Computed values

When GaScCs2Se4 in Fddd is calculated with r²SCAN+rVV10, the volume is 35 Å^3/atom.